Computed values

Mo1 S1 Te7 Zr3 (space group P3m1) / HSE06 (remark: doubtful: it includes the strain energy of another functional's geometry) / E<sub>form</sub> -0.86 eV per atom
Ni1 Si2 Y2 Zn1 (space group Pmm2) / r2SCAN+rVV10 / density of states within about 0.2 eV of the Fermi energy 0.531 states/eV per atom
In1 Sn1 Ti1 (space group Cmcm) / r²SCAN / cell volume per atom 20.7 A^3/atom
Au2 Ni1 Zn3 (space group P4/mmm) / optPBE-vdW / cell volume per atom 15.1 A^3/atom
Ag2 Si1 Sn1 Sr1 (space group I4mm) / GGA-PBEsol / second-order elastic constant C<sub>33</sub> 115.7 GPa / second-order elastic constant C<sub>44</sub> 34.89 GPa / orientationally averaged unscreened plasma frequency 5.374 eV / Drude plasma frequency for light polarized in the basal plane 4.882 eV / intraband plasma frequency ω<sub>p</sub> (E ∥ c) 6.244 eV / orientationally averaged ρλ figure of merit 15.47 10⁻¹⁶ Ω m²
Ag1 Pt2 Zr1 (space group P4/mmm) / GGA-PBEsol / orientationally averaged ρλ figure of merit 16.38 10⁻¹⁶ Ω m² / (ρλ)_ab 13.27 10⁻¹⁶ Ω m² / (ρλ)_c 30.79 10⁻¹⁶ Ω m² / polycrystalline Poisson's ratio ν (Hill average) 0.348
Cu1 F6 Ga1 K2 (space group C2/m) / r2SCAN+D4 (remark: without LO-TO splitting) / ω<sub>max</sub>(Γ) 567 cm-1
ordered LiBa<sub>0.5</sub>Sr<sub>0.5</sub>P (space group P-3m1) / WC / electron effective mass m* 0.48 m0
Fe1 Mn5 (space group P-62m), +3.38% shear strain between [11-20] and [1-100] / GGA-PBEsol (remark: without LO-TO splitting) / ω<sub>max</sub>(Γ) 302 cm-1
Ge1 Mg1 S1 Se3 Zn1 (space group P1) / WC / E<sub>form</sub> -0.68 eV per atom
Co3 Cr1 (space group Pm-3m) / HSE06 / density of states within about 0.2 eV of the Fermi energy 0.654 states/eV per atom / ⟨v<sub>F</sub>⟩ 4.475 10⁵ m/s
Fe1 Ir4 (space group R-3m) / PET-OMat-S (machine-learned potential) / second-order elastic constant C<sub>44</sub> 146.3 GPa / polycrystalline Poisson's ratio ν (Hill average) 0.218 / aggregate compressional wave velocity V<sub>P</sub> 4.995 km s⁻¹ / S-wave velocity of the polycrystalline material 2.999 km s⁻¹ / Debye characteristic temperature from elastic data 409.1 K
Ca1 Ge1 Ta1 (space group P4/nmm) / r²SCAN / theoretical band gap 0.00 eV
ordered Ga<sub>0.25</sub>Al<sub>0.75</sub>P<sub>0.75</sub>Sb<sub>0.25</sub> (space group Amm2) / r²SCAN / theoretical E<sub>g</sub> (direct) 0.854 eV
Au1 In2 Ti1 (space group P4/mmm), -3.6% uniaxial strain along [001], other dimensions held / GGA-PBEsol / min. optical phonon freq. at Γ (imag. as negative) 66.78 cm-1
O12 Pb2 Y5 (space group C2/m), on the lattice of Y5Ge2O12 / r²SCAN / min. optical phonon freq. at Γ (imag. as negative) 51.82 cm-1
Ag1 Cs4 Cu3 (space group Pmm2) / GGA-PBEsol / cell volume per atom 37.2 A^3/atom
Ga1 Ir2 Ta1 (space group I4/mmm) / HSE06 (remark: without LO-TO splitting) / ω<sub>max</sub>(Γ) 212 cm-1
Cl4 K2 O2 Ru1 (space group I4/mmm) / DD-RSH-CAM / theoretical band gap 5.11 eV
Ga1 Mn1 Ni1 Ru1 (space group I-4m2) / r2SCAN+rVV10 / net magnetic moment μ 1.03 Bohr magnetons per atom
C3 Ti2 V1 (space group P4/mmm) / PET-OMat-S (machine-learned potential) / cell volume per atom 9.8 A^3/atom
Au1 Sn2 Zr1 (space group P4/mmm), on the lattice of ZrAuGe2 / HSE06 / theoretical band gap 0.00 eV
Mo1 N1 (space group P6<sub>3</sub>/mmc), at 1.5 GPa / r²SCAN / phonon-limited in-plane resistivity ρ<sub>ab</sub> at room temperature 13.32 micro-ohm cm / ρ<sub>c</sub> (phonon-limited, 300 K) 55.72 micro-ohm cm / electron-phonon coupling strength λ 0.726 / mean free path l<sub>e</sub> of conduction electrons at room temperature 4.690 nm
Nb2Mn (space group I4/mcm) / HISS (remark: without LO-TO splitting) / ω<sub>max</sub>(Γ) 329 cm-1